TPSS gives HfTiZr2O8 (P-42m) (remark: doubtful: it includes the strain energy of another functional's geometry) an energy of mixing ΔE_mix (reference states: HfZrO4 and TiZrO4, both in space group Pban) of -8.909 meV/atom.
PBE+D3(BJ) predicts that a neutral V_Zn center (site 5 of 5) in MgZn5S3Te3 (Pm, #6) (24-atom cell, from the pure elements) (remark: doubtful: it includes the strain energy of another functional's geometry) has a formation energy E_f of 2.16 eV.
PBE gives HfVSe4 (P2/m) a net magnetization of 0.19 Bohr magnetons per atom.
optB86b-vdW gives a sheet of NiSe (P4/nmm) (4 layers) an E_vac − E_F of 5.04 eV.